Calculated properties

Task: estimate the r2SCAN+rVV10 result for a SrIn₂P₂(101̄0) slab (space group #194).
Answer: specific surface energy 0.84 J/m^2

Q: What does r²SCAN give for an Y₂PdAl(101) slab (space group #123) (remark: perhaps lowered by a distortion)?
A: The specific surface energy is 1.27 J/m^2.

Q: What does r²SCAN give for a Ti₄TaV(211̄) slab (space group #12)?
A: The specific surface energy is 1.98 J/m^2.

Task: estimate the r²SCAN result for a Hf₂In(112) slab (space group #140).
Answer: specific surface energy 1.49 J/m^2

Q: What does optB86b-vdW give for a TiTe₅(021) slab (space group #63)?
A: The specific surface energy is 0.28 J/m^2.

Q: What does r²SCAN give for the (111) surface of Ba2CaSeO6 (space group Fm-3m)?
A: The specific surface energy is 1.24 J/m^2.

Q: What does r²SCAN give for a La₃InTe₆(110) slab (space group #36)?
A: The specific surface energy is 0.38 J/m^2.

Task: estimate the GGA-PBEsol result for the (331) surface of Sr2Ag2Al (space group Fdd2).
Answer: specific surface energy 0.71 J/m^2

Q: What does r²SCAN give for a ScNi₆Ge₄(011̄2) slab (space group #166)?
A: The specific surface energy is 1.30 J/m^2.

Q: What does LDA give for a TiNb₃C₄(010) slab (space group #65)?
A: The specific surface energy is 1.85 J/m^2.

Task: estimate the r²SCAN result for the (100) surface of VMo4Si3 (space group I4/mcm).
Answer: specific surface energy 2.49 J/m^2

Task: estimate the r2SCAN+rVV10 result for the (311) surface of NdCu4Ag (space group F-43m).
Answer: specific surface energy 1.64 J/m^2

Task: estimate the r²SCAN result for the (10-13) surface of Eu2In3Al (space group P3m1).
Answer: specific surface energy 0.89 J/m^2

Q: What does r²SCAN give for a CaCu₅(213̄0) slab (space group #191)?
A: The specific surface energy is 1.38 J/m^2.

Task: estimate the r²SCAN result for a lithium zirconium oxide(001) slab (space group #12).
Answer: specific surface energy 0.67 J/m^2

Q: What does r²SCAN give for a SrAu₂Al₅(103) slab (space group #71)?
A: The specific surface energy is 0.91 J/m^2.

Q: What does r²SCAN give for the (100) surface of Be8HgCd7Ge16P32 (space group I-4)?
A: The specific surface energy is 1.41 J/m^2.

Q: What does r²SCAN give for a MgZr₂N₃(101) slab (space group #62)?
A: The specific surface energy is 1.65 J/m^2.

Task: estimate the r²SCAN result for a chalcopyrite zinc silicon diarsenide(100) slab.
Answer: specific surface energy 0.91 J/m^2

Task: estimate the r²SCAN result for a CaPd₄Si₂(100) slab (space group #136).
Answer: specific surface energy 1.36 J/m^2

Task: estimate the r²SCAN result for a Pd₁₆B₃(001) slab (space group #15).
Answer: specific surface energy 1.63 J/m^2

Q: What does r²SCAN give for a Ca₂InN(001) slab (space group #63)?
A: The specific surface energy is 0.69 J/m^2.

Task: estimate the r²SCAN result for a Rh₂NbGa(110) slab (space group #139).
Answer: specific surface energy 2.37 J/m^2

Q: What does r2SCAN+rVV10 give for a (112̄0) slab of gurimite (barium orthovanadate)?
A: The specific surface energy is 0.85 J/m^2.